DFT results

At the r2SCAN level, a Ge(O) center (4-fold site) in orthorhombic Ga₂Ca₂O₅ (Ima2, #46) (1/20 substitution) shows a computed widest gap near the Fermi level of 1.174 eV and a computed gap between filled and empty levels of 1.174 eV. At the r2SCAN level, monoclinic Zn₃Pt₃PdSc₂ (Cm, #8) shows a density of states within about 0.4 eV of the Fermi level of 0.318 states/eV per atom and an energy of mixing from Sc2Pt4Zn3 and Sc2Pd4Zn3 in the C2/m structure of -7.115 meV/atom. According to optB88-vdW, a Rh(Ta) center in orthorhombic tantalum pentoxide (Ta₂O₅) (Cmmm, #65) (1/12 substitution) (remark: doubtful: it includes the strain energy of another functional's geometry) has a substitution energy of 9.28 eV. According to r2SCAN+SOC, Au2Ag (I4/mmm) has a volume of 17.3 Å³/atom.